Computed values

a free-standing (001) film of 6 cation layers cut from anatase (I41/amd) TiO2, 2×2 cell, with 3 × (O replaced by 2 F) on each face per 57 Å² cell by r²SCAN+rVV10 (remark: not checked against measurements) => change from the bulk in the spacing between cation layers 1 and 2 (counted from the surface, mean of both faces) 0.5 %, change from the bulk in the spacing between cation layers 2 and 3 (counted from the surface, mean of both faces) -0.3 %, change from the bulk in the spacing between cation layers 3 and 4 (counted from the surface, mean of both faces) 0.0 %
bare Ru(0001) surface, octylphosphonic acid adsorbed, in-plane cell area 1.57 nm² by transition-state theory on r²SCAN+rVV10 (remark: crowded by its periodic images) => Arrhenius activation energy of molecular desorption (250 °C) 2.36 eV, log10 of the prefactor of molecular desorption in s⁻¹ (250 °C) 20.3, log10 of the rate constant of molecular desorption in s⁻¹ (150 °C) -7.8, log10 of the rate constant of molecular desorption in s⁻¹ (250 °C) -2.4, log10 of the rate constant of molecular desorption in s⁻¹ (350 °C) 1.2, log10 of the rate constant of molecular desorption in s⁻¹ (450 °C) 3.8
GeSi₃ (space group P4̄m2), Fe substitutional on Si (FeSi), ordered alloy, Wyckoff 2g, site coordination 2 Si + 2 Ge, d_avg = 2.38 Å by HSE (remark: this method missed its lab check on levels) => emission width at 300 K (electron capture at charge 0) 0.18 eV
aluminum and niobium co-doped HfO₂, antipolar orthorhombic phase (Pbca), at 12.5% and 12.5% of cation sites, respectively, zero stress, one Hf₂₄Al₄Nb₄O₆₄ special quasirandom structure (SQS) by GGA-PBEsol (remark: not checked against measurements) => energy relative to the polar Pca21 phase 17.4 meV per formula unit
ionization of aqueous H₂S to HS⁻ and H⁺, ligand, in any protonation state: sulfide by PBE0-D3(BJ)/SMD//B3LYP-D4 with 12 explicit outer waters (remark: the method's mean absolute error on like measurements is 1.6 log units) => pKa at 25 °C 3.5
H/Si(110) at 1 ML coverage (one H atop each surface Si), band of the symmetric Hf-Cl stretch of Cl bonded to Hf (one mode per cell) at the reacting site after the step Si-H* + HfCl4 → Si-HfCl3* + HCl, 1.3 nm² per periodic cell by GGA-PBEsol (remark: not checked against measurements; the product may have lower forms; rough, from few k-points) => infrared intensity (per cell, summed over both in-plane directions) 0.5 km/mol
Cl⁺ fragment ion production via e⁻ + Si₂Cl₆ → Si(SiCl₃)Cl₂ + Cl⁺ + 2e⁻ in the gas phase by B2GP-PLYP-D3(BJ)//ωB97X-D3(BJ) (remark: not checked against measurements) => thermochemical threshold energy at 0 K 17.42 eV
reduced-density amorphous InGaZnO₄ (ρ = 5.53 g cm⁻³), In atom (with a share of the trapped electrons; neighbours O at 2.21, 2.25, 2.30, 2.39 and 2.42 Å; nearest metal In at 2.87 Å; 2.76 Å from the defect) at interstitial H (charge -1; as a hydroxyl; nearest metals Ga at 2.3 Å, Zn at 2.6 Å, In at 2.8 Å, In at 2.8 Å and Zn at 2.9 Å) by r²SCAN (remark: a learned potential made the glass; it may ionize in a larger cell; metals trap two of the electrons, and in HSE06 such forms are almost never as stable as charge +1; includes a lasting rearrangement of the glass) => gain of s electrons in the atom's sphere (relative to the same atom without the defect) 0.14
Pca2_1 HfO₂:(Al,Ce) with 6.25% Al and 3.12% Ce on the cation sublattice and 1.56% charge-compensating V_O on the O sublattice, stress-free, one SQS (Hf₂₉Al₂CeO₆₃), homogeneous switching, polar layers become spacers and spacers become polar by HSE06 on r²SCAN+rVV10 geometries (remark: another path to the same state is lower) => calculated band gap (at the transition state) 3.58 eV
bare Mo(110), inhibitor layer of butylamine (bound by BuNH2 → C4H10N* + ½ H2), 1.54 nm² cell by RPBE//r²SCAN+rVV10 (remark: r2SCAN+rVV10 missed its lab check on layers' densities and losses) => reaction energy per added molecule (from 0 to 0.7 per nm²) -0.50 eV, reaction energy per added molecule (from 0.7 to 1.3 per nm²) -0.54 eV, reaction energy per added molecule (from 1.3 to 2 per nm²) -0.26 eV, reaction energy per added molecule (from 2 to 2.6 per nm²) -0.41 eV, reaction energy per added molecule (from 2.6 to 3.3 per nm²) 0.59 eV, reaction energy per added molecule (from 3.3 to 3.9 per nm²) -0.74 eV
amorphous InGaZnO_x (In/Ga/Zn molar ratio 4/2/3), O atom (bonded to 3 In and 1 Zn; 3.37 Å from the defect) at an O vacancy holding one H (charge +1; as H on metal; the missing O was bonded to 1 In, 1 Ga and 2 Zn; nearest metals Ga at 1.7 Å, Zn at 2.1 Å, In at 2.5 Å, Zn at 2.8 Å and Zn at 3.5 Å) by r²SCAN (remark: not checked against measurements; a learned potential made the glass; without the cell's charged background, about 0.2 eV higher per unit of positive charge; with the core hole its sign may differ) => initial-state O 1s binding-energy shift (relative to its element's mean in the defect-free film) 0.51 eV, initial-state O 1s binding-energy shift (relative to the same atom without the defect) 0.18 eV
gaseous HfF, name: hafnium monofluoride by ωB97M-V without VV10//ωB97X-D3(BJ) => dipole moment 1.87 D
gas-phase dissociative electron attachment e⁻ + InHMe → InMe + H⁻ by B2GP-PLYP-D3(BJ)//ωB97X-D3(BJ) (remark: not checked against measurements) => thermochemical threshold energy at 0 K 0.74 eV
GaMe3 adsorbed on bare In0.5Ga0.5As(110), coverage 0.69 per nm², reacted: split into GaC2H6 (on As) and CH3 (on Ga), 1 Ga-C bond opened by HSE06-D3//r²SCAN+rVV10 (remark: the same calculation in r2SCAN+rVV10 missed its lab check; the alloy is an ordered stand-in; other products may be lower) => reactive adsorption energy from the gas (negative if exothermic) -1.63 eV
elementary step CHNH* → CNH* + H* on the Si-terminated (011) surface of MnP-type RhSi (axes b < a < c) by RPBE//rev-vdW-DF2 (remark: not checked against measurements) => reaction energy (each species adsorbed separately) 0.61 eV
*NH₂ + *O → *NH + *OH on MoSi₂(101̄1) (hexagonal, Si-terminated) by rev-vdW-DF2 (remark: this method missed its lab check) => activation barrier from the separately adsorbed reactants 1.11 eV
an extra Ca atom in organosilicate glass (SiCOH) with CH2 as a quarter of its bridges, charge +2, mean over cells by r²SCAN+rVV10 on r²SCAN geometries (remark: not checked against measurements; the glass is a bond-switching model) => barrier to migrate 10 Å from its lowest site 1.55 eV
La on Ti's site in amorphous TiN, mean over sites by PBEsol on r²SCAN geometries (remark: not checked against measurements; a learned potential made the glass; sites were chosen for an easy hop of the host's atom) => barrier to hop into a neighbouring Ti vacancy 0.77 eV
amorphous InGaZnO_x (In/Ga/Zn molar ratio 5/1/6), Zn atom (bonded to 4 O at 1.97 to 2.00 Å), undefected host, quenched structure no. 3 by r²SCAN (remark: such values missed their lab check; a learned potential made the glass) => quadrupole coupling C_Q of ⁶⁷Zn 11.1 MHz, field-gradient asymmetry η 0.81
6-atom Ti cluster on α-SiO₂(101) (cristobalite) with a surface F density of 4.9 nm⁻², most favorable adsorption geometry found, cluster unreacted with the surface by r²SCAN+rVV10 (remark: this method missed its lab check; an atom lies within the surface; rests on an intact structure that is metastable against reacting with the surface) => binding energy per atom against isolated adatoms (positive if bound) 2.65 eV, energy to detach one atom as an isolated adatom 3.78 eV, energy per atom relative to the bulk metal 1.98 eV, binding energy per atom against free atoms (positive if bound) 2.90 eV, energy to split into adsorbed clusters of 4 and 2 atoms 3.46 eV, energy to split into adsorbed clusters of 3 and 3 atoms 4.34 eV
a shorted capacitor of tetragonal (P4mm) KNbO3 (001) between Al(001) electrodes, 16 cation planes thick, ending in NbO2 below and KO above, fcc Al strained to fit the film, abrupt single-domain model, polarized toward the top interface by TASK on r²SCAN+rVV10 geometries (remark: not checked against measurements; an electrode reconstructed; sensitive to the k-mesh; carriers spilled into the film in r2SCAN+rVV10, so barriers and fields reflect a pinned band edge, not the interface) => out-of-plane electric field in the film (negative if it opposes the polarization) 0.2 MV/cm
trisilicon tetranitride (Si₃N₄), struck N lattice atom, β-Si₃N₄ lattice, recoil atom on a C3 axis with 3 Si nearest neighbors, 182-atom box at 0 K, launched with 17.2 eV of kinetic energy along [0.03 -0.27 0.24 1], 41° off head-on with a bonded neighbor, launch line missing the N atom 2.7 Å ahead by 0.9 Å, single MD run by r²SCAN (remark: not checked against measurements) => potential energy over the perfect crystal's (at the trajectory's highest frame) 14.68 eV
scandium trialuminide (Al₃Sc) (space group Pm3̄m), Mn substitutional on Sc (MnSc) by RPBE on r²SCAN geometries (remark: not checked against measurements) => solution energy (against bulk Mn and bulk Sc) 1.71 eV
isolated neutral Zn–Lu diatomic system, lowest-lying state found, central collision (b = 0), energy in the centre-of-mass frame by scalar-relativistic PBE0 (remark: not checked against measurements) => distance of closest approach (at 1 eV) 2.256 Å, distance of closest approach (at 3 eV) 2.009 Å, distance of closest approach (at 10 eV) 1.667 Å, distance of closest approach (at 30 eV) 1.377 Å, distance of closest approach (at 100 eV) 1.096 Å, distance of closest approach (at 300 eV) 0.864 Å
amorphous Ta2O5 with 4.7 OH per nm², reaction C5H7O2* + H* → Hacac at a full inhibitor layer of acetylacetone (enol) (bound by Hacac + OH* → C5H7O2* + H2O; 3.1 per nm²), 1.27 nm² cell by HSE06-D3(BJ)//r²SCAN+rVV10 (remark: r2SCAN+rVV10 missed its lab check on layers' densities and losses; a higher saddle may lie on the way; one patch of a glass that a learned potential made; other bonds change too; the slab has a lower form) => activation barrier 1.16 eV
Pca2_1 Hf₀.₅Zr₀.₅O₂ (001) slab in vacuum (12 cation layers), c-axis polarization, alternating hafnium and zirconium planes, uptake of 2 H₂O per face, negative face gaining 1 H⁺ from the positive face, both per 26 Å² cell by r²SCAN+rVV10 (remark: not checked against measurements) => surface stress along the cell's 5.04 Å edge (positive if tensile) 0.45 N/m, surface stress perpendicular to the cell's 5.04 Å edge (positive if tensile) -1.00 N/m, magnitude of the shear surface stress along the cell's 5.04 Å edge 0.99 N/m
bare W(110), Hf atom (bonded to 4 O, and to W of the surface) of intact adsorbed Hf(OMe)4, coverage 0.88 per nm² by PBEsol ΔSCF on r²SCAN+rVV10 geometries (remark: not checked against measurements; less sure for a transition metal in a compound) => core-level Hf 4f7/2 binding-energy shift (relative to Hf bonded to 4 O in gaseous Hf(OMe)4, after adding the adsorbate-free surface's work function) -1.41 eV
gallium mononitride (GaN), missing Ga atom adjacent to a Sn substitutional on Ga (VGa–SnGa), charge -1, spin 1/2, about C1 symmetry, nucleus: Sn with 4 N at 1.96 to 2.11 Å, part of the defect, 4.63 Å from the atom with the most spin by PBEsol on HSE06 geometries => net spin on the atom (in its Voronoi cell) 0.000 electrons
dissociation of adsorbed CH₃CH₂CH₂ into adsorbed CH₃CH₂CH and H on the Ni/Si-terminated NiSi(111) surface by rev-vdW-DF2 (remark: this method missed its lab check; the barrier may be too low, as DFT didn't follow the whole path) => activation barrier from the adsorbed reactant 1.33 eV
aqueous-phase Ge–H bond breaking by the OH⁻ ion in GeH(GeH₃)(OH)-H (a molecular model of germanium), 3 additional explicit water molecules, 1 M etchant, associative mechanism by LC-ωPBE-D3(BJ)/SMD//B3LYP-D4 (remark: this method missed its lab check; the change with temperature is unreliable; ωB97M-V's barriers for Ge and SiGe are far above those from measured etch rates) => log10 of the Eyring rate per bond in s⁻¹ (80 °C, 1 mol/L of etchant) -5.9
vapor-phase conversion of WCl₅ and SiH₃ into WCl₄ and SiH₃Cl by an abstraction mechanism by PW6B95-D3(BJ)//ωB97X-D3(BJ) (remark: the same calculation in ωB97M-V missed its lab check on transition metals' reaction enthalpies; strong spin-orbit coupling is left out) => reaction enthalpy at 298 K -193.9 kJ/mol
TiN(100) (clean surface), reaction Mo(PhEt)2 → C16H19Mo* + H* (by C-H scission, on the surface's metal atoms; Mo(PhEt)2 = bis(ethylbenzene)molybdenum), in-plane cell area 1.16 nm², pressure of the gas 10 Pa by transition-state theory on r²SCAN+rVV10 (remark: this method missed its lab check on sticking probabilities; a structure isn't fully relaxed; crowded by its periodic images) => log10 of the reverse rate constant in s⁻¹ (250 °C) 11.1, log10 of the reaction probability per collision (250 °C) -4.4